Computed values

Q: What does r²SCAN+D3(BJ)-ATM give for stannite copper zinc tin sulfide (+2.25% strain applied along the [100] axis)?
A: The calculated direct gap Eg,dir is 0.312 eV.

Task: estimate the OFR2 result for TlGeSbCl₆ [P312].
Answer: calculated direct gap Eg,dir 2.473 eV

Task: estimate the HSE06 result for ordered Mg₀.₂₅Zn₀.₂₅Hg₀.₅S [Cm].
Answer: calculated direct gap Eg,dir 1.569 eV and harmonic average of the effective mass of holes over crystal directions 0.357 m_0

Q: What does HSE06 give for Ge3Si11 [I-4m2] (on the lattice of Sn3Si11)?
A: The calculated direct gap Eg,dir is 1.224 eV.